amorphous gallium-zinc oxide (1:2 Ga:Zn), O atom (bonded to 1 Ga and 3 Zn; 3.22 Å from the defect) at an O vacancy holding one H (charge -1; as H on metal; the missing O was bonded to 2 Ga and 1 Zn; nearest metals Zn at 1.6 Å, Ga at 1.8 Å, Zn at 3.0 Å, Ga at 3.2 Å and Zn at 3.3 Å) | DFT-r2SCAN (remark: not checked against measurements; a learned potential made the glass; metals trap two of the electrons, and in HSE06 such forms are almost never as stable as charge +1; without the cell's charged background, about 0.2 eV higher per unit of positive charge; with the core hole its sign may differ) | initial-state O 1s core-level shift (CLS) from the mean O binding energy in the defect-free film 0.33 eV | initial-state O 1s core-level binding energy shift relative to the same atom in the defect-free structure -0.35 eV
amorphous InGaZnO4 with a low mass density of 5.53 g cm⁻³, O atom (bonded to 1 In, 1 Ga and 2 Zn; 2.60 Å from the defect) at interstitial H (charge -1; as H on metal; nearest metals Zn at 1.8 Å, In at 1.9 Å, Zn at 2.5 Å, Ga at 2.8 Å and In at 3.1 Å) | DFT-r2SCAN (remark: not checked against measurements; a learned potential made the glass; usually not the lowest form at this charge; without the cell's charged background, about 0.2 eV higher per unit of positive charge; with the core hole its sign may differ) | initial-state O 1s core-level shift (CLS) from the mean O binding energy in the defect-free film 0.04 eV | initial-state O 1s core-level binding energy shift relative to the same atom in the defect-free structure -0.14 eV
amorphous In-Ga oxide (In:Ga = 1:2), O atom (bonded to 1 In and 2 Ga; 2.87 Å from the defect) at an O vacancy holding two H (charge +2; as one H on metal and a hydroxyl; the missing O was bonded to 4 Ga; nearest metals Ga at 1.8 Å, Ga at 2.0 Å, Ga at 2.2 Å, Ga at 2.2 Å and Ga at 3.3 Å) | DFT-r2SCAN (remark: not checked against measurements; a learned potential made the glass; without the cell's charged background, about 0.2 eV higher per unit of positive charge; with the core hole its sign may differ) | initial-state O 1s core-level shift (CLS) from the mean O binding energy in the defect-free film 0.91 eV | initial-state O 1s core-level binding energy shift relative to the same atom in the defect-free structure 0.30 eV
amorphous In-Ga-Zn oxide (In:Ga:Zn = 4:1:1), O atom (bonded to 4 In; 2.07 Å from the defect) at interstitial H (charge -1; as a hydroxyl; nearest metals In at 2.4 Å, In at 2.5 Å, In at 2.8 Å, In at 2.9 Å and In at 2.9 Å) | DFT-r2SCAN (remark: not checked against measurements; a learned potential made the glass; it may ionize in a larger cell; metals trap two of the electrons, and in HSE06 such forms are almost never as stable as charge +1; includes a lasting rearrangement of the glass; without the cell's charged background, about 0.2 eV higher per unit of positive charge; with the core hole its sign may differ) | initial-state O 1s core-level shift (CLS) from the mean O binding energy in the defect-free film 0.04 eV | initial-state O 1s core-level binding energy shift relative to the same atom in the defect-free structure -0.09 eV
a-InGaZnO (In:Ga:Zn = 3:1:1), O atom (bonded to 3 In; 2.93 Å from the defect) at an O vacancy holding one H (charge +1; as H on metal; the missing O was bonded to 1 In and 3 Zn; nearest metals Zn at 2.0 Å, Zn at 2.1 Å, Zn at 2.4 Å, In at 2.5 Å and In at 3.0 Å) | DFT-r2SCAN (remark: not checked against measurements; a learned potential made the glass; without the cell's charged background, about 0.2 eV higher per unit of positive charge; with the core hole its sign may differ) | initial-state O 1s core-level shift (CLS) from the mean O binding energy in the defect-free film -0.18 eV | initial-state O 1s core-level binding energy shift relative to the same atom in the defect-free structure -0.06 eV
a-InGaZnO (In:Ga:Zn = 1:1:2), O atom (bonded to 3 In and 1 Ga; 3.90 Å from the defect) at an O vacancy holding two H (charge 0; as two H on metals; the missing O was bonded to 2 In and 2 Zn; nearest metals Zn at 1.8 Å, In at 2.2 Å, In at 2.4 Å, Zn at 3.0 Å and Ga at 3.4 Å) | DFT-r2SCAN (remark: not checked against measurements; a learned potential made the glass; with the core hole its sign may differ) | initial-state O 1s core-level shift (CLS) from the mean O binding energy in the defect-free film 0.72 eV | initial-state O 1s core-level binding energy shift relative to the same atom in the defect-free structure 0.16 eV
amorphous Ga2O3, O atom (bonded to 3 Ga; 3.65 Å from the defect) at an O vacancy (charge 0; the missing O was bonded to 3 Ga; nearest metals Ga at 1.4 Å, Ga at 1.5 Å, Ga at 2.3 Å, Ga at 3.2 Å and Ga at 3.6 Å) | DFT-r2SCAN (remark: not checked against measurements; a learned potential made the glass; with the core hole its sign may differ) | initial-state O 1s core-level shift (CLS) from the mean O binding energy in the defect-free film -0.10 eV | initial-state O 1s core-level binding energy shift relative to the same atom in the defect-free structure -0.22 eV
a-InGaZnO (In:Ga:Zn = 5:1:6), O atom (bonded to 3 In and 1 Zn; to 2 In and 2 Zn without the defect; 3.80 Å from the defect) at interstitial H (charge -1; as a hydroxyl; nearest metals Zn at 2.4 Å, In at 2.6 Å, In at 2.8 Å, In at 2.9 Å and In at 3.1 Å) | DFT-r2SCAN (remark: not checked against measurements; a learned potential made the glass; metals trap two of the electrons, and in HSE06 such forms are almost never as stable as charge +1; includes a lasting rearrangement of the glass; without the cell's charged background, about 0.2 eV higher per unit of positive charge; with the core hole its sign may differ) | initial-state O 1s core-level shift (CLS) from the mean O binding energy in the defect-free film -0.54 eV | initial-state O 1s core-level binding energy shift relative to the same atom in the defect-free structure -0.81 eV
amorphous In-Ga-Zn oxide (In:Ga:Zn = 5:1:3), O atom (bonded to 3 In and 1 Zn; 2.36 Å from the defect) at an O vacancy (charge 0; the missing O was bonded to 3 In; nearest metals In at 2.0 Å, Zn at 2.2 Å, In at 2.4 Å, In at 2.5 Å and In at 2.9 Å) | DFT-r2SCAN (remark: not checked against measurements; a learned potential made the glass; the structure isn't a minimum in HSE06; it may ionize in a larger cell; with the core hole its sign may differ) | initial-state O 1s core-level shift (CLS) from the mean O binding energy in the defect-free film 0.15 eV | initial-state O 1s core-level binding energy shift relative to the same atom in the defect-free structure 0.46 eV
a-InGaZnO (In:Ga:Zn = 1:3:6), O atom (bonded to 1 Ga and 2 Zn; 2.89 Å from the defect) at an O vacancy holding one H (charge -1; as H on metal; the missing O was bonded to 1 In and 2 Zn; nearest metals Zn at 1.8 Å, In at 2.1 Å, Zn at 2.8 Å, Zn at 2.8 Å and Zn at 3.0 Å) | DFT-r2SCAN (remark: not checked against measurements; a learned potential made the glass; it may ionize in a larger cell; metals trap two of the electrons, and in HSE06 such forms are almost never as stable as charge +1; without the cell's charged background, about 0.2 eV higher per unit of positive charge; with the core hole its sign may differ) | initial-state O 1s core-level shift (CLS) from the mean O binding energy in the defect-free film 0.05 eV | initial-state O 1s core-level binding energy shift relative to the same atom in the defect-free structure -0.10 eV
amorphous indium-zinc oxide (1:1 In:Zn), O atom (bonded to 1 In and 3 Zn; 2.80 Å from the defect) at interstitial H (charge -1; as a hydroxyl; nearest metals Zn at 2.3 Å, In at 2.5 Å, In at 2.6 Å, In at 2.8 Å and In at 2.8 Å) | DFT-r2SCAN (remark: not checked against measurements; a learned potential made the glass; metals trap two of the electrons, and in HSE06 such forms are almost never as stable as charge +1; includes a lasting rearrangement of the glass; without the cell's charged background, about 0.2 eV higher per unit of positive charge; with the core hole its sign may differ) | initial-state O 1s core-level shift (CLS) from the mean O binding energy in the defect-free film 0.04 eV | initial-state O 1s core-level binding energy shift relative to the same atom in the defect-free structure -0.18 eV
a-InGaZnO (In:Ga:Zn = 4:2:3), O atom (bonded to 4 In; 3.86 Å from the defect) at an O vacancy (charge +2; the missing O was bonded to 2 In and 1 Zn; nearest metals Zn at 2.0 Å, In at 2.4 Å, In at 2.6 Å, In at 3.1 Å and Zn at 3.1 Å) | DFT-r2SCAN (remark: not checked against measurements; a learned potential made the glass; without the cell's charged background, about 0.2 eV higher per unit of positive charge; with the core hole its sign may differ) | initial-state O 1s core-level shift (CLS) from the mean O binding energy in the defect-free film 0.46 eV | initial-state O 1s core-level binding energy shift relative to the same atom in the defect-free structure 0.27 eV